At the r2SCAN+rVV10 level, polar orthorhombic (Pca21) Hf0.5Zr0.5O2 with Mg on 3.12% of the cation sites and compensating vacancies on 1.56% of the O sites ((001) film at 0% biaxial strain, one quasi-random Zr16Hf15MgO63 cell, uniform polarization reversal through the tetragonal structure) shows an anion switching displacement relative to the cations (mean) of 0.538 angstrom and an effective charge per anion over the polarization reversal path of -1.96 e.
At the PBEsol level, substitutional Zr on the Rh site at the 1/2⟨110⟩ edge dislocation in Rh (space group Fm-3m) (Burgers vector b = 1/2⟨110⟩, ξ = ⟨112⟩, glide on (111), linear defect density of 1 per 9.3 Å) (remark: the same calculation in r2SCAN missed its lab check in other metals) shows an E_b to the dislocation, positive if attractive of 0.78 eV.
At the PBEsol level, the Ni_5 cluster on a 1T-HfS2 monolayer (best structure from the search, no reaction with the substrate) (remark: the same calculation in r2SCAN+rVV10 missed its lab check; rests on an intact structure that is metastable against reacting with the surface) shows a −E_form per atom of the adsorbed cluster, relative to isolated adatoms (positive = stable) of -0.41 eV, a dissociation energy for loss of one atom as an isolated adatom of -0.46 eV, an E_f/atom, referenced to the bulk metal of 0.62 eV, a mean adsorption energy per atom relative to free atoms (positive = exothermic) of 4.83 eV and a fragmentation energy into adsorbed clusters of 3 and 2 atoms of -0.05 eV.
At the rev-vdW-DF2 level, SiH4 adsorbed on the Si-terminated C54 TiSi2(111) surface (remark: this method missed its lab check; a pose with a barely broken bond is lower; some starts fell apart, so it may be short-lived) shows an adsorption energy ΔE_ads (exothermic negative) of -0.20 eV.
According to PBEsol, Cl at the Σ7 (321)[-111] STGB of bcc Mo (0.93 nm² per solute atom) (remark: only its sign in r2SCAN was checked against measurements) has a Rice-Wang change in cleavage work per impurity atom (negative when embrittling), impurity left in place on cleavage of -3.59 eV.
At the LAK + Landauer transport level, S_Ru substitution at the Σ3 (111)[1-10] STGB in CsCl-type RuAl (solute coverage of 1.62 nm⁻²) (remark: the same calculation in r2SCAN missed its lab check on pure metals' clean boundaries; may not be converged) shows an impurity-induced excess boundary resistance (resistance × area) of 0.36 fΩ m², an area-specific resistance of 1.88 fΩ m², a mean electron reflection probability of 72.3 % and a ballistic Landauer conductance per unit area of 0.3837 ×10¹⁵ S/m².
At the transition-state theory on rev-vdW-DF2//r2SCAN+rVV10 level, MoCl5 adsorbed on a full inhibitor layer of methanethiol (bound by MeSH → CH3S* + ½ H2; 8.1 per nm²), less one molecule per cell, on W (110), bare (cell footprint 1.48 nm²) (remark: not checked against measurements; each molecule is taken to wait as the bound ion; the adsorbed precursor is ionized, so this holds only at about one per cell; the reference layer relaxed to a lower form; with estimated vibrations) shows an Arrhenius parameter E_a of molecular desorption at 400 °C of 1.90 eV, a decadic logarithm of the molecular desorption rate constant in s⁻¹ at 250 °C of -1.5, a decadic logarithm of the molecular desorption rate constant in s⁻¹ at 400 °C of 2.6 and a decadic logarithm of the molecular desorption rate constant in s⁻¹ at 550 °C of 5.2.
According to r2SCAN, an O atom (bonded to 2 In and 2 Zn; 2.27 Å from the defect) at an O vacancy holding two H (charge +2; as one H on metal and a hydroxyl; the missing O was bonded to 3 In and 1 Ga; nearest metals Ga at 1.8 Å, In at 2.3 Å, In at 2.5 Å, In at 2.5 Å and Ga at 3.6 Å) in amorphous In-Ga-Zn-O (In:Ga:Zn = 2:1:2) (remark: not checked against measurements; a learned potential made the glass; without the cell's charged background, about 0.2 eV higher per unit of positive charge; with the core hole its sign may differ) has an initial-state O 1s binding energy relative to the average for oxygen in the defect-free film of 0.35 eV and an initial-state O 1s core-level binding energy shift relative to the same atom in the defect-free structure of 0.55 eV.
According to scalar-relativistic ωB97M-V, the P + K system (two neutral atoms in free space) (lowest state found, referenced to the free atoms) (remark: not checked against measurements) has an energy relative to the separated atoms at R = 1.6 Å of 6.832 eV, an energy relative to the separated atoms at R = 1.8 Å of 3.249 eV, an energy relative to the separated atoms at R = 2 Å of 1.478 eV, an energy relative to the separated atoms at R = 2.2 Å of 0.331 eV, an energy relative to the separated atoms at R = 2.4 Å of -0.576 eV and an energy relative to the separated atoms at R = 2.6 Å of -1.063 eV.
At the HSE06 level, Sb on Pb's site in Pb2ZrTiO6 (space group R3m) (on the 3a site with 9 O neighbours at a mean 2.77 Å) (remark: this method missed its lab check on levels) shows a ZPL position for hole capture by a center of charge 0 of 3.30 eV, a relaxation energy E_rel (hole capture, initial charge 0) of 1.19 eV, an average phonon energy for hole capture in charge state 0 of 73 meV, a classical barrier ΔE_b for non-radiative hole capture in the 0 charge state of 0.94 eV, a luminescence peak if a centre of charge 0 captures a hole radiatively of 2.12 eV and an emission bandwidth at 300 K for hole capture by a center of charge 0 of 0.73 eV.
At the optB88-vdW//rev-vdW-DF2 level, the reaction Mo(N(CH3)2)2(NH2)* → Mo(N(CH3)2)2(NH)* + H* on Mo/N-terminated β-Mo2N(001) (remark: this method puts whole depositions too far uphill) shows a reaction energy with each species adsorbed separately of -0.12 eV.
According to r2SCAN+rVV10, the reaction GeH2* → GeH* + H* (decomposition of an adsorbed fragment; the group's H moves to a surface Ge atom that is bonded to its site) bridging neighbouring atoms of two dimers in one row (Si and Si) on otherwise clean Si0.5Ge0.5(001)-(2×1) coherently strained to Si (−2.0% strain) (cell cross-section 2.36 nm² parallel to the surface) (remark: one random arrangement of the alloy) has a ΔZPE‡ of -0.09 eV.
According to r2SCAN, an isolated 2.99 nm thick (111) slab of Al (space group Fm-3m) (13-layer slab) has a density of states at the Fermi level of 0.335 states/(eV atom).
According to r2SCAN, molybdenum in place of an nickel atom in amorphous Ni50Zr50 (averaged over the different sites) (remark: a learned potential made the glass) has an atoms-in-molecules (AIM) charge on Mo of -1.50 e, a Mo Bader volume of 23.8 Å3, a m_Mo of 0.0 μ_B and a first-neighbour distance of the Mo atom of 2.50 angstrom.
At the rev-vdW-DF2//r2SCAN+rVV10 level, the reaction Ru(chd)(CO)3 → Ru(chd)(CO)2* + CO* (Ru(chd)(CO)3 = tricarbonyl(1,3-cyclohexadiene)ruthenium) at a full inhibitor layer of ethanol (bound by EtOH → C2H5O* + ½ H2; 5.7 per nm²) on Ru (0001), bare (cell footprint 1.57 nm²) (remark: not checked against measurements; the inhibitors move aside, over an unknown barrier; the top may be a constrained point on the way into the layer) shows a transition-state level, with the zero of energy at the separated reactants of 0.52 eV and a change in transition-state energy due to the inhibitor (inhibited − uninhibited, most favorable site on each) of 3.96 eV.
According to r2SCAN + Boltzmann transport, Ta2AlC MAX phase (space group P63/mmc) (remark: this method missed its lab check) has an EMFP at 295 K, ∥ a (ρλ product / phonon-limited resistivity) of 10.5 nm, a c-axis electron mean free path at 295 K, ρλ/ρ_ph of 8.96 nm, an electron mean free path along [100], weighted by contribution to the current, at 295 K of 11.5 nm and a current-weighted electron mean free path along the c axis at 295 K of 9.64 nm.
At the transition-state theory on RPBE//r2SCAN+rVV10 level, the reaction H2O → OH* + H* (dissociative adsorption) on Ir(111) surface, no adsorbates or surface termination groups (cell cross-section 1.02 nm² parallel to the surface) (remark: r2SCAN+rVV10 missed its lab check on barriers) shows a common logarithm of the barrier-crossing frequency per free site, in s⁻¹, from the gas at 1 Torr and 100 °C of -8.1, a common logarithm of the barrier-crossing frequency per free site, in s⁻¹, from the gas at 1 Torr and 200 °C of -5.9, a common logarithm of the barrier-crossing frequency per free site, in s⁻¹, from the gas at 1 Torr and 300 °C of -4.5 and a common logarithm of the barrier-crossing frequency per free site, in s⁻¹, from the gas at 1 Torr and 400 °C of -3.4.
At the r2SCAN+rVV10 level, the reaction Hf(CH3COO)4* + 4 H* (on O) → Hf vacancy holding 4 H + Hf(CH3COO)4(g) at a top Hf atom (originally bonded to 5 O) on bare amorphous HfO2 (1.19 nm² cell) (remark: not checked against measurements; a state may be metastable; crowded by its periodic images; one patch of a glass that a learned potential made) shows an energy required for desorption of the etch product of 3.56 eV.
At the r2SCAN level, polar orthorhombic (Pca21) HfO2 with Al on 6.25% of the cation sites and compensating vacancies on 1.56% of the O sites (stress-free, one quasi-random Hf30Al2O63 cell) (remark: not checked against measurements) shows an a lattice parameter of 5.244 angstrom, a cell length b of 5.010 angstrom and a lattice parameter c of 5.047 angstrom.
According to transition-state theory with Eckart tunneling on ωB97M-V//ωB97X-D3(BJ), the gas-phase reaction CH3CH2SH + Si(OH)(OSiH3)3 → H2O + Si(OSiH3)3(SCH2CH3) (second reactant: a molecular model of a lone silanol; surface modeled: silica) (remark: not checked against measurements) has a log₁₀[k_∞(100 °C)/(cm³ molec⁻¹ s⁻¹)] of -37.0, a log₁₀[k_∞(200 °C)/(cm³ molec⁻¹ s⁻¹)] of -32.8, a log₁₀[k_∞(300 °C)/(cm³ molec⁻¹ s⁻¹)] of -30.0 and a log₁₀[k_∞(400 °C)/(cm³ molec⁻¹ s⁻¹)] of -28.0.
At the PBE0-D3(BJ) level, gaseous BiPh3 shows a μ of 0.25 D, a HOMO level of -6.63 eV, a calculated HOMO/LUMO gap, ΔE_H-L of 5.98 eV, a ZPVE of 712.1 kJ mol⁻¹, a S⦵(298 K) of 558 J/(mol K) and a harmonic vibrational frequency of the most intense IR band of 721 cm⁻¹.
According to HSE06 + transition-state theory with r2SCAN prefactors, oxygen vacancy in 1:4:1 amorphous In-Ga-Zn oxide (In:Ga:Zn cation ratio) (174-atom model no. 3) (remark: a learned potential made the glass; not checked against measurements) has a defect diffusivity at 100 °C in charge state +2, as log10(D in cm²/s) of -21.4, a defect diffusivity at 200 °C in charge state +2, as log10(D in cm²/s) of -17.1, a defect diffusivity at 300 °C in charge state +2, as log10(D in cm²/s) of -14.2 and a defect diffusivity at 400 °C in charge state +2, as log10(D in cm²/s) of -12.1.
At the r2SCAN+rVV10 level, V_O near the a-SiO2/a-InGaZnO4 interface, model 2 (1.8 Å into the amorphous SiO2 from interface 1, total charge 0, reaction: Si-Si + a free H atom → Si• + H-Si, or a bridge of H) (remark: one path at one site in one model; may include a change elsewhere in the stack; not checked against measurements) shows an E_a (forward) of 0.06 eV, a barrier height for the reverse reaction of 2.62 eV and a reaction energy of -2.55 eV.
At the r2SCAN+rVV10 level, an isolated slab of 4 cation layers cleaved from bulk α-Ga2O3 (corundum, R-3c) along the (01-12) plane (indexed with a = 5.0 Å, b = 5.0 Å, c = 13.4 Å, no adsorbates) (remark: not checked against measurements) shows a cation layer 1 effective coordination number (layers numbered from the surface, mean of top and bottom) of 4.7 and a cation layer 2 effective coordination number (layers numbered from the surface, mean of top and bottom) of 5.65.
According to r2SCAN+rVV10//rev-vdW-DF2, AlCpCl adsorbed on Al-terminated Al3Ti(110) (remark: the same calculation in rev-vdW-DF2 missed its lab check) has a ΔE_f [Al(s), CH4(g), HCl(g), H2(g) reference] of 3.75 eV.
At the r2SCAN level, Si (space group Fd-3m) (tensile loading in the [110] direction, uniaxial stress state) shows a lateral strain in the [001] direction at 1% elongation of -0.4 %, a lateral strain in the [001] direction at 2.5% elongation of -0.9 %, a lateral strain in the [001] direction at 5% elongation of -1.8 %, a lateral strain in the [001] direction at 7.5% elongation of -2.7 %, a lateral strain in the [001] direction at 10% elongation of -3.7 % and a lateral strain in the [001] direction at 12.5% elongation of -4.9 %.
According to rev-vdW-DF2, ScBr on the Al/Sc-terminated (111) surface of Al3Sc has a sum of net atomic Bader charges over the adsorbate of 0.47 e, a change in work function due to adsorption of one adsorbate per 1.16 nm² of -0.40 eV and an ω_max of the adsorbate (harmonic) of 252 cm⁻¹.
According to rev-vdW-DF2 on r2SCAN+rVV10 geometries, one NO molecule in phosphosilicate glass with one P to eight Si (modelled as Si32P4O74) (at one cell's bottleneck, in a ring of 12 Si, 1 P and 13 O atoms, centred 2.22 Å from the nearest atom of the undisturbed glass, closest contact O to O 2.51 Å) (remark: not checked against measurements; the glass is a bond-switching model; the search can miss sites where the gas takes an electron or reacts) has a permeation energy barrier ΔE_perm (top of the easiest pathway through the glass, with the free gas as zero) of 0.74 eV and an overall diffusion barrier along the optimal minimum-energy path (MEP) through the glass, referenced to the lowest-energy site of 1.05 eV.
According to r2SCAN, a stack of Al2O3/SiO2 on Si(001) (interface 2, the first interface of SiO2 with Al2O3) (remark: one small model of the interface; the same calculation in HSE06 missed its lab check) has a hole barrier from the VBM of amorphous SiO2 to the VBM of amorphous Al2O3 (valence band offset) of -0.46 eV and a ΔE_C = E_C(a-Al2O3) − E_C(a-SiO2) of -1.53 eV.
According to B3LYP-D4/C-PCM, the third transition state in the aqueous cleavage of the Si-N bond of SiF3-N(SiH3)2 (a cluster model of silicon nitride) by water (helped by F⁻) (3 further explicit waters, etchant at 1 mol/L, associative path; at this point: 2 H transfers) has a Si–N distance to the leaving group of 1.843 angstrom and an imaginary frequency magnitude of 533 cm⁻¹.
According to B3LYP-D4/C-PCM with no outer waters, [NbO(O2)2(H2O)2]- (solvent: water) (roughly pentagonal bipyramidal, singlet, ligand bound by 4 O; ligand, in any protonation state: peroxide) has a harmonic wavenumber of the highest-frequency mode of 3841 cm⁻¹.
At the RPBE//r2SCAN+rVV10 level, the reaction O-SiH(NMe2)2* → O-SiH2(NMe2)* + MeN=CH2 (β-hydride elimination; following O-H* + SiH(NMe2)3 → O-SiH(NMe2)2* + HNMe2; the grafted Si is bonded to one O of the surface) on α-cristobalite SiO2(101) with 4.9 Q3 silanols (single Si-OH) per nm² (cell cross-section 1.63 nm² parallel to the surface) (remark: not checked against measurements; a lower path may exist) shows a barrier height of 2.89 eV and a reverse barrier from the adsorbed products of 1.63 eV.